Computed values

According to PET-OMat-S (machine-learned potential), ordered PbS0.25Te0.75 (space group C2/m) has a volume of 33 Å³ per atom.